Q: What does r²SCAN give for a (10$\bar{1}$1) slab of IrPt$_{3}$Sn$_{4}$ intermetallic (space group P$\bar{3}$m1, #164)?
A: The E$_{surf}$ is 1.24 J m⁻².

Task: estimate the r²SCAN+rVV10 result for a (1 1 0) slab of LiIrIn$_{2}$ intermetallic (space group Fm$\bar{3}$m, #225).
Answer: E$_{surf}$ 1.21 J m⁻²